Computed values

Task: estimate the rev-vdW-DF2 result for subsurface interstitial F under the Al/Ir-terminated IrAl(110) surface (the most weakly bound atom of an adsorbed layer of 5.9 F atoms/nm² (3 per cell), with the others left on the surface, most stable site 2.15 to 4.3 Å deep) (remark: this method missed its lab check on pure metals; a whole plane shifted sideways, so it may depend on the slab's size; metastable, as a structure with a displaced host atom lies over 1 eV lower).
Answer: relative energy (on-surface fluorine taken as zero) 5.09 eV

Task: estimate the r2SCAN+rVV10 on rescaled rev-vdW-DF2 geometries result for F absorbed interstitially just under the Al-terminated (001) surface of CuAl2 (θ phase) (most stable subsurface site within 2.15 Å of the surface, 1.4 F per nm²) (remark: the same calculation in rev-vdW-DF2 missed its lab check on pure metals; reference state: not fully relaxed).
Answer: relative energy (on-surface fluorine taken as zero) 1.49 eV

Task: estimate the RPBE on rescaled rev-vdW-DF2 geometries result for F at a subsurface interstitial site of the Co/Si-terminated CoSi2(110) surface (most favorable subsurface site in the top 2.15 Å for the most weakly adsorbed atom at a coverage of 9.9 F atoms per nm² (8 per supercell), the rest left on the surface) (remark: the same calculation in rev-vdW-DF2 missed its lab check on pure metals; the layer reconstructs the surface, and other reconstructions may be lower; reference state: metastable, as a structure with a displaced host atom lies lower).
Answer: relative energy (on-surface fluorine taken as zero) 3.24 eV

Task: estimate the rev-vdW-DF2 result for F at a subsurface interstitial site of the Al/Rh-terminated RhAl(110) surface (F coverage 10.6 atoms/nm² (8 per cell), most weakly bound atom at its most stable site 2.15–4.3 Å below the surface, the rest staying adsorbed) (remark: this method missed its lab check on pure metals; the layer reconstructs the surface, and other reconstructions may be lower; metastable, as a structure with a displaced host atom lies over 1 eV lower; reference state: metastable, as a structure with another adatom moved lies lower).
Answer: relative energy (on-surface fluorine taken as zero) 4.09 eV